First-principles data

## zinc-blende GaAs, tellurium–vacancy complex (Te_As–V_As), net spin 0 μB at charge +2 and 1 μB at charge +1
DD-r²SCAN + one-dimensional multiphonon theory with HSE06 coupling results
remark: one charge is never the lowest (negative U); one vibration describes it poorly; from an extrapolated curve; other routes probably dominate; such values missed their lab check badly, and real capture can be far faster
direct multiphonon capture cross-section at 300 K (electron capture at charge +2): 4.1e-15 cm²